Crystal; System; Functional; Remark; Result
β-Si3N4(0001) with 6.0 OH and 6.0 NH per nm², carrying the product of O-H* + Mo(PhEt)2 → O-Mo(PhEt)(PhEt·H)*; reaction Mo(PhEt)(PhEt·H)* + H2 → MoH(PhEt)(PhEt·H)* + H* (with that H on an atom that held the fragment), 1.50 nm² cell; HSE06-D3(BJ)//r2SCAN+rVV10; "not checked against measurements; a lower path may exist; the reference surface relaxed to a lower form; the slab has a lower form; the surface rearranged as it relaxed"; "surface reaction barrier starting from the adsorbed state 0.96 eV; transition-state energy referenced to the reactants at infinite separation 0.86 eV"
bare (100) face of TiN; "reaction 2 C2H5S* → C4H10S* + S* at a full inhibitor layer of ethanethiol (bound by EtSH → C2H5S* + ½ H2; 5.0 per nm²), 1.78 nm² supercell"; r2SCAN+rVV10; this method missed its lab check on layers' densities and losses; barrier height 1.51 eV
a-SiO2 in the dried state (surface concentration of free OH: 1.4/nm²) with Si sites that are strained and exposed; "reaction C6H6N* + H2 → aniline + H* at a full inhibitor layer of aniline (bound by aniline → C6H6N* + H*; 1.4 per nm²), 1.45 nm² supercell"; r2SCAN+rVV10; "this method missed its lab check on layers' densities and losses; a higher saddle may lie on the way; a lower path may exist; one patch of a glass that a learned potential made; the slab has a lower form"; "surface reaction barrier starting from the adsorbed state 2.35 eV; transition-state energy referenced to the reactants at infinite separation 2.28 eV"
a-HfO2 (6.7 OH/nm²); reaction O-H* + SiMe2(C2H4CF3)(NMe2) → O-SiMe2(C2H4CF3)* + HNMe2 (SiMe2(C2H4CF3)(NMe2) = (dimethylamino)dimethyl(3,3,3-trifluoropropyl)silane), 1.19 nm² supercell; ωB97M-V//r2SCAN+rVV10; "r2SCAN+rVV10 missed its lab check on barriers; a higher saddle may lie on the way; one patch of a glass that a learned potential made"; "surface reaction barrier starting from the adsorbed state 1.01 eV; transition-state energy referenced to the reactants at infinite separation -0.50 eV"
bare Ru(10-10) surface; "reaction Ru(EtCp)2 → C14H17Ru* + H* (by C-H scission; Ru(EtCp)2 = bis(ethylcyclopentadienyl)ruthenium) at a full inhibitor layer of aniline (bound by aniline → C6H6N* + ½ H2; 3.3 per nm²), 0.92 nm² supercell"; optB88-vdW//r2SCAN+rVV10; "not checked against measurements; crowded by its periodic images; its electronic state is in doubt; r2SCAN+rVV10's magnetism here may be an artefact; the inhibitors move aside, over an unknown barrier"; surface reaction barrier starting from the adsorbed state 2.17 eV
Si(110):H with one Si–H bond per top-layer atom; reaction Si-H* + HfCl4 → Si-HfCl3* + HCl, 1.25 nm² supercell; HSE06-D3(BJ)//r2SCAN+rVV10; r2SCAN+rVV10 missed its lab check on barriers; "surface reaction barrier starting from the adsorbed state 1.98 eV; transition-state energy referenced to the reactants at infinite separation 1.45 eV"